First-principles data

Within r2SCAN+U, FePaAsO5 (C2/c, monoclinic) is found to have a spacing between the uppermost valence band and the next one of like spin of 0.01 eV.

CrF3 (chromium(III) fluoride) (P4/mbm, tetragonal) was studied in r2SCAN+U, where its Cr–F nearest-neighbor distance equals 1.90 Å.

Within r²SCAN, ordered Sr2NBr0.5Cl0.5 (R-3m, rhombohedral) is found to have an energy above the convex hull of 0.0 meV per atom, a cohesive energy Ec of 4.02 eV/atom and a density ρ of 4.31 g/cm3.

i-MAX Y2W4Al3C3 was studied in r²SCAN, where its total DOS at the Fermi energy calculated with SOC equals 0.49 per eV per atom and its cohesive energy Ec including the spin-orbit interaction equals 6.36 eV/atom.